crystal	symmetry	theory	result
monoclinic ThI3Cl	C2/m	r2SCAN+rVV10 shifted to the HSE06 gap	refractive index extrapolated to infinite wavelength 2.07; ion-clamped dielectric constant 4.30; refractive index at 589 nm 2.17; zero-frequency electronic birefringence Δn(0) 0.130; birefringence at 589 nm 0.161; reciprocal dispersive power 15
orthorhombic Sc3CuSe	Cmcm	r2SCAN	mean Bader effective charge QB of Sc 1.36 e; mean Bader effective charge QB of Cu -2.36 e; mean Bader effective charge QB of Se -1.73 e
tetragonal Y4Rh3Au	P4/mmm	r2SCAN	plasma energy ħω_p 4.74 eV; √⟨v_F²⟩ 5.76 ×10⁵ m/s; λ × ρ0 13.9 ×10⁻¹⁶ Ω m²; min. plasma freq. 4.69 eV; Drude plasma energy (maximum over directions) 4.86 eV; ρλ product along the best axis 13.2 ×10⁻¹⁶ Ω m²
C14H14BrNO	P-1	r2SCAN+rVV10	Bader volume averaged over C sites 10.3 Å^3; Bader volume averaged over H sites 5.6 Å^3; Bader volume averaged over O sites 21.6 Å^3; Bader volume averaged over N sites 10.9 Å^3; Bader volume averaged over Br sites 41.4 Å^3